Computed values

At the HSE level, a pair made of substitutional B on the Al site and a native N interstitial (B_Al–N_i) in wurtzite AlN in P6_3mc, No. 186 (remark: the host may rearrange around B_Al–N_i(-3); B_Al–N_i(-3) may not be converged; shallow levels aren't counted) shows a lowest stable charge state of -3 e. According to HSE, a pair made of substitutional Zn on the Ga site and an As vacancy defect (ZnGa–VAs) in zinc-blende AsGa (remark: the host may rearrange around Zn_Ga–v_As(-2); shallow levels aren't counted) has a lowest stable charge state of -2 e. According to HSE, a pair made of substitutional Be on the In site and substitutional C on the P site (BeIn–CP) in zinc-blende InP in F-43m, No. 216 (remark: shallow levels aren't counted) has a lowest stable charge state of -2 e. At the HSE level, a pair made of substitutional N on the O site and substitutional S on the O site (NO–SO) in low quartz (O2Si) (remark: shallow levels aren't counted) shows a lowest stable charge state of -1 e.